DFT results

1. Ni2Cu3 (10-11) surface in No. 166, 8.7 Å thick: GGA-PBE vacuum work function 4.6 eV
2. Cu2O (111) surface in No. 224, 12.4 Å thick: rigid-ion Morse (force field) surface energy per unit area 0.7 J m⁻²
3. AlTaO4 in No. 12: PBE0@PBE calculated min. direct gap 7.008 eV
4. CaMgO4 in No. 14: GGA-PBEsol calculated largest gap near E_F 3.461 eV, calculated gap between the highest occupied and lowest unoccupied levels 3.461 eV
5. La2AgCuSi2 (11-20) surface in No. 187, 4.2 Å thick: GGA-PBEsol ionization potential 3.5 eV
6. MnP-type WP (100) surface, 14.2 Å thick: GGA-PBE average DOS within approximately ±0.2 eV of the Fermi level 0.495 states/eV per atom
7. rammelsbergite (NiAs2), (100) slab, 7.1 Å thick: GGA-PBE average DOS within approximately ±0.2 eV of the Fermi level 0.494 states/eV per atom
8. MgZnW2O8 in P2, neutral W vacancy (site 2 of 2), 24-atom cell: GGA-PBEsol mean outward displacement of first-shell atoms from the defect site 0.185 Å, maximum atomic displacement in the host lattice 0.289 Å